We ran LDA on Sc2LaCu in P4mm, no. 99 and found that its net magnetic moment is 0.0 μB per atom.
We ran optB86b-vdW on NbMoSeTe3 in P3m1, no. 156 (ε_biax = -3% in the (0001) plane) (remark: doubtful: a missing or small moment may come from starting with too little spin, or none) and found that its net magnetic moment is 0.0 μB per atom.